| Crystal | Symmetry | Case | Functional | Distance between the Si-Si neighbours that the load stretches most (at 0% biaxial strain) [Å] | Distance between the Si-Si neighbours that the load stretches most (at 0.8% biaxial strain) [Å] | Distance between the Si-Si neighbours that the load stretches most (at 2% biaxial strain) [Å] | Distance between the Si-Si neighbours that the load stretches most (at 4% biaxial strain) [Å] | Distance between the Si-Si neighbours that the load stretches most (at 6% biaxial strain) [Å] | Distance between the Si-Si neighbours that the load stretches most (at 8% biaxial strain) [Å] |
|---|---|---|---|---|---|---|---|---|---|
| MoSi2 | I4/mmm, tetragonal | C11b structure, in biaxial tension in (001), equal strains in the plane, free along its normal | r²SCAN | 2.628 | 2.643 | 2.665 | 2.703 | 2.741 | 2.780 |